Computed values

Calculations on RbMnNpO6 (P312) with r²SCAN yield a calculated direct band gap of 1.03 eV and a calculated energy gap including spin-orbit interaction of 0.76 eV.
With HSE, we obtain for C26H32N6NiO8 (P-1) a calculated direct band gap of 3.60 eV.